Simulation summary

According to HSE06 on r²SCAN+rVV10 geometries, a substrate-free ultrathin HfO2 film (polar orthorhombic Pmn21 parent phase, (010) orientation, 2 cation layers) (indices based on a 3.4 × 5.1 × 3.8 Å unit cell, bare surfaces) (remark: not checked against measurements; the k-mesh can miss a band edge) has a mean electron affinity χ of the two faces, referenced to the bulk conduction band minimum of 2.62 eV.
At the HSE06 on r²SCAN+rVV10 geometries level, an unsupported 6-cation-layer ZrO2 (001) slab cleaved from the tetragonal P42/nmc phase (2 O removed from each face of the 26 Å² slab cell with 2 F added for each one, indexed using cell edges of 3.6, 3.6 and 5.2 Å) (remark: not checked against measurements; it may have no barrier to the lower form; only metastable; the k-mesh can miss a band edge) shows an EA (bulk band edge, higher-vacuum-level surface) of 3.82 eV and an electron affinity from the bulk CBM at the surface with the lower vacuum level of 3.79 eV.
At the r²SCAN+rVV10 level, one N2 molecule in Si28B6P4O75 model of BPSG with three B and two P for every 14 Si (at one cell's bottleneck, in a ring of 5 Si, 1 B, 1 P and 7 O atoms, centred 2.26 Å from the nearest atom of the undisturbed glass, closest contact N to B 2.54 Å) (remark: the glass is a bond-switching model) shows a jump length across the barrier of 7.3 Å, a maximum net displacement of a glass atom in the jump over the barrier of 0.1 Å, a hopping barrier for that one jump from its shallower minimum, using coarser settings of 0.91 eV and a single-hop migration barrier from the deeper site (coarser settings) of 0.94 eV.
At the HSE06 ΔSCF level, an O atom (bonded to 2 Si at 1.58 to 1.60 Å with an angle of 149°; 4.6 Å into the amorphous Si2N2O from the interface) in a stack of Si(001) with an overlayer of Si2N2O (remark: atoms' shifts narrowly missed their lab check; one small model of the interface) shows an oxygen 1s binding energy minus its average over the interior of the amorphous Si2N2O layer of -0.09 eV.
At the r²SCAN-D4//ωB97X-D3(BJ) level, the dipolar dissociation (DD) channel e⁻ + CHClI2 → H⁻ + [CClI2]⁺ + e⁻ (gas phase) (remark: not checked against measurements) shows a thermochemical onset at 0 K of 10.55 eV.
At the DFT-PBEsol level, perovskite SrHfO3 with 1 La for Sr and 1 N for O in 8 formula units (lowest arrangement found, stress-free, space group Pm, pseudocubic axes a ≤ b ≤ c, single domain at 0 K and fixed strain) (remark: the same calculation in r2SCAN+rVV10 missed its lab check; the cell is polar, so this may be a frozen ferroelectric's response) shows an avg. static dielectric constant κ of 32.0, a static κ along the a axis of 31.5, a static κ along the b axis of 31.1 and a total (ionic + electronic) dielectric constant in the c direction of 33.4.
At the DFT (r2SCAN) level, an In atom (bonded to 6 O at 2.11 to 2.54 Å) in indium zinc oxide (amorphous, 1 In per 1 Zn) (non-defective cell, melt-quench realization 1) (remark: such values missed their lab check, which had only other elements; a learned potential made the glass) shows a nuclear quadrupole interaction constant C_Q(¹¹⁵In) of 250 MHz and an electric-field-gradient (EFG) asymmetry η of 0.81.
At the PBE0-D3(BJ) on r²SCAN+rVV10 geometries level, the reaction Si-CH3 + CH3OH → Si-OCH3 + CH4 of one molecule with one Si-CH3 bond in a-SiCN:H with 39 at.% H (modeled as Si36N22C28H54) (for one representative 1.86 Å Si–C bond, attacked Si coordinated by 3 N and 1 C, leaving C by 3 H and 1 Si, at 109°, 112° and 113° to the breaking bond) (remark: not checked against measurements; the glass is a bond-switching model) shows an encounter complex energy relative to the infinitely separated molecule and glass of -0.58 eV.
According to CCSD(T)//ωB97X-D3(BJ), the dipolar dissociation (DD) channel e⁻ + SiF2Cl2 → F⁻ + [SiFCl2]⁺ + e⁻ (gas phase) (remark: not checked against measurements) has a thermochemical onset at 0 K of 11.61 eV.
At the transition-state theory on rev-vdW-DF2//r²SCAN+rVV10 level, the reaction HfCl4 → HfCl3* + Cl* on hydroxylated hexagonal La2O3(0001), with 10.0 OH per nm² (1.20 nm² cell, gas at 10 Pa) (remark: this method missed its lab check on sticking probabilities; other bonds change too; the slab has a lower form; the surface has many forms, and lower ones may exist) shows a decadic logarithm of the reverse reaction rate constant, k in s⁻¹, at 250 °C of 3.2.
According to PBE0-D3(BJ)//ωB97X-D3(BJ), the gas-phase dissociative electron attachment e⁻ + TeI → Te⁻ + I (remark: not checked against measurements) has a thermochemical onset at 0 K of 0.01 eV.
According to RPBE//rev-vdW-DF2, AlH(N(CH3)2)2 adsorbed on Al-terminated Al3Ta(110) (remark: the same calculation in rev-vdW-DF2 missed its lab check on binding energies) has a harmonic Gibbs free energy of adsorption at 10 Pa and 200 °C of -0.14 eV, a harmonic Gibbs free energy of adsorption at 10 Pa and 300 °C of 0.18 eV and a harmonic Gibbs free energy of adsorption at 10 Pa and 400 °C of 0.49 eV.
According to DFT-PBEsol, a freestanding 1.39 nm (0001) film of Co (cobalt) [P63/mmc] (7 ML thick) has a separation of atomic planes 1 and 2 from the top after relaxation of 1.925 Å, a separation of atomic planes 2 and 3 from the top after relaxation of 2.006 Å and a separation of atomic planes 3 and 4 from the top after relaxation of 1.970 Å.
At the CCSD(T)//ωB97X-D3(BJ) level, CHFBr⁺ formation from gas-phase CHFClBr (e⁻ + CHFClBr → CHFBr⁺ + Cl + 2e⁻) shows a thermochemical onset at 0 K of 11.71 eV.
According to r²SCAN ΔSCF, an oxygen divacancy in InGaZnO4 (IGZO) [P2/m] (Ga and Zn ordered in rows, charge 0, on the O site with 2 Ga at 1.88 to 2.15 Å and 2 Zn at 1.97 Å, atom: O with 2 Ga at 1.92 to 1.95 Å and 2 Zn at 2.03 to 2.25 Å, 2.6 Å from the defect) (remark: such values missed their lab check) has an O 1s XPS chemical shift vs. the equivalent site in the defect-free crystal of -0.17 eV, an O 1s core-level shift with respect to the site-averaged pristine bulk value of 0.10 eV, an O 1s initial-state CLS vs. the equivalent site in defect-free bulk of 0.15 eV and a final-state relaxation contribution to the O 1s BE shift from the perfect-lattice value at the same site of -0.32 eV.
At the ωB97M-V/SMD//B3LYP-D4 level, H3PO4-mediated water attack that cleaves the Si–O bond of Si(OSiH3)2(CH3)-OSiH3 (a molecular model of a low-κ organosilicate) in aqueous solution (plus 3 explicit H2O, etchant conc. 1 M, proceeding associatively) (remark: this method missed its lab check) shows a Gibbs free energy of activation ΔG‡ at 25 °C for the greatest climb from the reactants or any previously reached minimum of 105.6 kJ/mol, a base-10 logarithm of the per-bond Eyring rate in s⁻¹ at 25 °C and an etchant concentration of 1 mol L⁻¹ of -5.7 and a dilute-limit log k at 25 °C (k = second-order Eyring rate constant per bond in M⁻¹ s⁻¹) of -5.7.
At the r²SCAN + T-matrix and Boltzmann transport level, substitutional Cd in C (carbon) [Fd-3m] (charge state +1, 3 unpaired electrons, free-carrier scattering neglected, defect concentration 1 × 10²⁰ cm⁻³, T = 300 K, RTA) (remark: this method missed its lab check on dopants that give free carriers; leaves out scattering by the defect's spin or reorientation) shows a frequency below which phonons carry 50% of the heat of 12 THz and a mean free path below which phonons carry 50% of the heat of 170 nm.
At the transition-state theory on rev-vdW-DF2//r²SCAN+rVV10 level, the reaction AlEt3 → AlEt2* + Et* (AlEt3 = triethylaluminium) on clean (110) surface of molybdenum (supercell area 1.12 nm², p_gas = 10 Pa) (remark: this method missed its lab check on sticking probabilities) shows a log k (base 10, k in s⁻¹) for the surface reaction from the adsorbed state at 250 °C of 12.0.
According to LAK on r²SCAN geometries, an O atom (bonded to 1 In, 1 Ga and 2 Zn; to 2 In, 1 Ga and 1 Zn without the defect; 2.19 Å from the defect) at an O vacancy (charge 0; the missing O was bonded to 2 In and 1 Zn; nearest metals In at 1.7 Å, Zn at 1.8 Å, In at 1.9 Å, In at 3.3 Å and Zn at 3.3 Å) in non-crystalline In–Ga–Zn oxide with [In]:[Ga]:[Zn] = 3:1:1 (remark: such values missed their lab check; a learned potential made the glass; it may ionize in a larger cell; includes a lasting rearrangement of the glass) has an electric quadrupole coupling constant C_Q of the O-17 nucleus of 2.04 MHz.
At the PBE0-D3(BJ) level, the gas-phase reaction GaHEt2 → GaEt2 + H (remark: not checked against measurements) shows a bond dissociation enthalpy, ΔH_298 of 320.9 kJ/mol and an entropy of reaction at 298 K and 1 bar of 109 J/(mol K).
At the harmonic transition-state theory on optB88-vdW//rev-vdW-DF2 level, the reaction SiCl3I* → SiCl3* + I* on Si-terminated TaSi2(10-12) (remark: the same calculation in rev-vdW-DF2 missed its lab check on barriers) shows a log10 of the forward rate constant in s⁻¹ at 200 °C of 9.6, a log10 of the forward rate constant in s⁻¹ at 300 °C of 10.2, a log10 of the forward rate constant in s⁻¹ at 400 °C of 10.6 and a log10 of the fraction of gas-phase collisions with the surface that lead to reaction at 300 °C of -1.7.
According to harmonic transition-state theory on optB88-vdW//rev-vdW-DF2, scission of chemisorbed Ti(CH3NCH2) into adsorbed Ti and adsorbed CH3NCH2 on Al-terminated Al3Ti(110) (remark: the same calculation in rev-vdW-DF2 missed its lab check on barriers) has a log10 of the forward rate constant in s⁻¹ at 200 °C of -1.8, a log10 of the forward rate constant in s⁻¹ at 300 °C of 0.7, a log10 of the forward rate constant in s⁻¹ at 400 °C of 2.5 and a log10 of the backward rate constant in site⁻¹ s⁻¹ at 300 °C and unit coverages of 11.0.
According to TASK on r²SCAN+rVV10 geometries, a short-circuited capacitor of tetragonal P4mm BaTiO3(001) with Ir-terminated IrAl(001) electrodes (16 cation planes thick, ending in TiO2 below and BaO above, CsCl-type IrAl strained to fit the film, abrupt single-domain model, at the bottom electrode) (remark: the same calculation in r2SCAN+rVV10 missed its lab check; the electrode is strained by up to 6.2%; carriers spilled into the film in r2SCAN+rVV10, so barriers and fields reflect a pinned band edge, not the interface; includes any change in the interface's bonding) has a change in electron barrier height on polarisation reversal (pointing away from the electrode minus towards it) of 0.59 eV.
At the binary-encounter-Bethe (BEB) theory on Hartree-Fock orbitals with an ωB97M-V threshold level, gaseous B(PH3) (name: (phosphine)boron) (remark: not checked against measurements; a ground state's spin is unsure) shows a total electron-impact ionization cross section at the peak of 7.56 Å² and an energy of the electron-impact ionisation cross-section maximum of 56 eV.
At the ωB97M-V//ωB97X-D3(BJ) level, gaseous W(tBu)F5 (name: (tert-butyl)pentafluorotungsten) (remark: not checked against measurements) shows a vertical ionization potential of 10.32 eV, an adiabatic ionization energy (AIE) with the cation as a loose complex of fragments of 7.93 eV, an E(neutral) − E(anion) with both at the neutral equilibrium geometry of 2.33 eV, an adiabatic electron affinity (AEA) of 2.90 eV and a VDE of the anion of 3.48 eV.
According to r²SCAN+rVV10//rev-vdW-DF2, Ni/Si-terminated NiSi(111) with adsorbed CHCHCHCHCH (remark: the same calculation in rev-vdW-DF2 missed its lab check) has a formation energy ΔE_f with respect to gaseous CH4 and H2 of 5.11 eV.
According to transition-state theory on ωB97M-V//r²SCAN+rVV10, the reaction O-H* + MoO2Cl2 → O-MoO2Cl* + HCl at a full inhibitor layer of acetic acid (bound by AcOH + OH* → C2H3O2* + H2O; 3.4 per nm²), less one molecule per cell, on a-WO3 with 4.1 OH/nm² (W native oxide model) (supercell area 1.46 nm², p_gas = 10 Pa) (remark: not checked against measurements; one patch of a glass that a learned potential made; with estimated vibrations) has an Arrhenius activation energy of the surface reaction starting from the adsorbed state at 400 °C of 0.91 eV, a log k (base 10, k in s⁻¹) for the surface reaction from the adsorbed state at 400 °C of 6.4, a decadic logarithm of the reverse reaction rate constant, k in s⁻¹, at 400 °C of 10.2 and a log10 of the reaction probability per impingement at T = 400 °C of -5.1.
At the PBE0-D3(BJ) level, the gas-phase reaction Mg(NCO)2 → Mg(NCO) + NCO shows a Mg-N bond distance to the departing ligand in the reactant complex of 1.861 Å, a cumulative Wiberg-Mayer bond order of the leaving ligand to the remaining fragment of 0.30, an inverse compliance constant of the breaking bond of 291 N/m, a q_Bader(leaving ligand) in the reactant of -0.88 e and an unrelaxed electronic dissociation energy of 456 kJ/mol.
According to r²SCAN + a Boltzmann size-effect model, Re3N [P-6m2] ((10-10) top surface, current in that plane and perpendicular to [-12-10], single crystal with fully diffuse surfaces) (remark: not checked against measurements; its bulk resistivity comes from a calculation that missed its lab check) has a resistivity of a 5 nm wide square wire at 295 K of 16.5 μΩ cm, a resistivity of a 10 nm wide square wire at 295 K of 13.5 μΩ cm and a resistivity of a 20 nm wide square wire at 295 K of 12.1 μΩ cm.
At the scalar-relativistic CCSD(T) level, a neutral B atom interacting with a neutral Ca atom in vacuum (lowest potential curve found, separated-atom asymptote set to zero) (remark: not checked against measurements) shows an interaction energy at a separation of 0.35 Å of 705.3 eV, an interaction energy at a separation of 0.4 Å of 507.7 eV, an interaction energy at a separation of 0.45 Å of 379.0 eV, an interaction energy at a separation of 0.5 Å of 292.2 eV, an interaction energy at a separation of 0.6 Å of 182.9 eV and an interaction energy at a separation of 0.7 Å of 114.1 eV.
According to PBE0-D3(BJ)//ωB97X-D3(BJ), the reaction Ga(OH2)(g) + e⁻ → Ga⁺(g) + H2O(g) + 2e⁻ (remark: not checked against measurements) has a thermochemical onset at 0 K of 6.25 eV.
At the CCSD(T)//PBE0-D3(BJ) level, the gas-phase reaction Be(OiPr)2 → BeH(OiPr) + Me2CO (remark: not checked against measurements) shows a ΔrH(298 K) of 189.9 kJ/mol.